Computed values

Formula  Space group  System  Method  Remark  Result
gas-phase dissociation AlCl(SMe) → AlCl + SMe  -  -  CCSD(T)//ωB97X-D3(BJ)  not checked against measurements  bond dissociation energy at 0 K 1.76 eV
4H-silicon carbide  -  hydrogen at an interstitial site next to substitutional phosphorus on the carbon site, minimum-energy configuration at every charge state  HSE06 hybrid DFT  not checked against measurements  change in formation energy at a hydrostatic volume change of -1.5% (charge 0) 312 meV; change in formation energy at a hydrostatic volume change of +1.5% (charge 0) -303 meV; change in formation energy at -2% biaxial strain in the (001) plane (charge 0) 713 meV; change in formation energy at +2% biaxial strain in the (001) plane (charge 0) -689 meV; change in formation energy at -1% strain under uniaxial stress along [100] in the most favourable orientation (charge 0) 136 meV; change in formation energy at +1% strain under uniaxial stress along [100] in the most favourable orientation (charge 0) -142 meV
H_i defect in amorphous In-Ga oxide, cation ratio In:Ga = 3:1  -  simulation cell of 180 atoms, sample ID 4  DD-PBE0 + transition-state theory with r²SCAN prefactors  a learned potential made the glass; the activation energy is too high, to judge by measurements  log10 of the defect's diffusivity in cm²/s (charge +1, at 100 °C) -15.3; log10 of the defect's diffusivity in cm²/s (charge +1, at 200 °C) -12.6; log10 of the defect's diffusivity in cm²/s (charge +1, at 300 °C) -10.7; log10 of the defect's diffusivity in cm²/s (charge +1, at 400 °C) -9.4
ε-zirconium dihydride  I4/mmm, no. 139  r²SCAN geometry  PBEsol + Boltzmann transport with a constant mean free path  the same calculation in r2SCAN missed its lab check  apparent carrier density from the size of the mean Hall coefficient at 295 K 1.64 ×10²² cm⁻³; Hall mobility at 295 K per nm of mean free path 2.01 cm²/(V s)
copper dialuminide  I4/mcm, no. 140  off-center Cl on the Cu site  r2SCAN meta-GGA  -  relaxation volume (192-site supercell) 17.8 Å³; distance from the defect atom to the nearest Al atom 2.31 Å; displacement of the Cl defect atom from the center of its site 0.95 Å
amorphous Al2O3 surface bearing 7.2 OH groups per nm²  -  Si3H8 adsorbed, 1.11 nm² periodic slab model  transition-state theory on HSE06-D3(BJ)//r²SCAN+rVV10  not checked against measurements; includes a surface proton's move; one patch of a glass that a learned potential made; the slab has a lower form  Arrhenius activation energy of molecular desorption (250 °C) 0.89 eV; log10 of the rate constant of molecular desorption in s⁻¹ (150 °C) 6.6; log10 of the rate constant of molecular desorption in s⁻¹ (250 °C) 8.7; log10 of the rate constant of molecular desorption in s⁻¹ (350 °C) 10.1; log10 of the rate constant of molecular desorption in s⁻¹ (450 °C) 11.0
α-cristobalite SiO2(101) with 4.9 single silanols per nm²  -  etch step (*O)3SiBr + HCl(g) → (*O)2SiBrCl + *OH (HCl breaking the Si-O back bond), 1.63 nm² cell  transition-state theory on HSE06-D3(BJ)//r²SCAN+rVV10 with a CCSD(T) cluster correction  r2SCAN+rVV10 missed its lab check on barriers  log10 of the rate of crossing the barrier in s⁻¹ (from the gas at 1 Torr, per free site, 25 °C) -26.2; log10 of the rate of crossing the barrier in s⁻¹ (from the gas at 1 Torr, per free site, 250 °C) -14.1; log10 of the rate of crossing the barrier in s⁻¹ (from the gas at 1 Torr, per free site, 600 °C) -7.6; log10 of the rate constant of crossing the barrier in s⁻¹ (from the adsorbed state, 25 °C) -21.4; log10 of the rate constant of crossing the barrier in s⁻¹ (from the adsorbed state, 250 °C) -7.2; log10 of the rate constant of crossing the barrier in s⁻¹ (from the adsorbed state, 600 °C) 0.4
isolated system of one neutral strontium atom and one neutral lead atom  -  zero of energy at infinitely separated atoms, lowest electronic state obtained  scalar-relativistic Hartree-Fock  not checked against measurements  interaction energy (0.35 Å apart) 10576.9 eV; interaction energy (0.4 Å apart) 7303.4 eV; interaction energy (0.45 Å apart) 5127.8 eV; interaction energy (0.5 Å apart) 3664.7 eV; interaction energy (0.6 Å apart) 2015.6 eV; interaction energy (0.7 Å apart) 1193.4 eV
bare Co(0001)  -  inhibitor layer of bis(dimethylamino)dimethylsilane (bound by SiMe2(NMe2)2 → SiC6H17N2* + ½ H2), 1.47 nm² cell  optB88-vdW//r²SCAN+rVV10  r2SCAN+rVV10 missed its lab check on layers' densities and losses; another form might fill its gaps  saturation coverage (until sites run out or further molecules gain over 0.5 eV less than the first) 1.4 molecules per nm²
non-crystalline InGaZnO4  -  24 Ga atoms, quenched sample no. 1, free of defects  HSE06 on r²SCAN geometries  such values missed their lab check; a learned potential made the glass  mean size of the quadrupole coupling C_Q of ⁷¹Ga (over all) 16.3 MHz; mean size of the quadrupole coupling C_Q of ⁷¹Ga (over the 19 bonded to 4 O) 15.5 MHz; mean size of the quadrupole coupling C_Q of ⁷¹Ga (over the 5 bonded to 5 O) 19.3 MHz
(2×2)-O/Ru(0001) (0.25 ML, hcp hollow)  -  surface Ru atom (bonded to 9 Ru, and to Cl of the adsorbate; 1.2 Å below the adsorbate-free surface's top heavy atom; one of 2 alike) beside intact adsorbed TaCl5, coverage 0.99 × 10¹⁴ cm⁻²  r²SCAN on r²SCAN+rVV10 geometries  -  Bader charge of Ru (ground state) 0.10 e; Bader charge of Ru (with the core hole, counting its charge) -0.19 e
clean (110) surface of molybdenum  -  MoOCl4 adsorbed on a full inhibitor layer of ethanol (bound by EtOH → C2H5O* + ½ H2; 5.9 per nm²), 1.54 nm² periodic slab model  transition-state theory on optB88-vdW//r²SCAN+rVV10  not checked against measurements; the adsorbed precursor is ionized, so this holds only at about one per cell; with estimated vibrations  Arrhenius activation energy of molecular desorption (400 °C) 2.53 eV; log10 of the rate constant of molecular desorption in s⁻¹ (250 °C) -7.8; log10 of the rate constant of molecular desorption in s⁻¹ (400 °C) -2.3; log10 of the rate constant of molecular desorption in s⁻¹ (550 °C) 1.1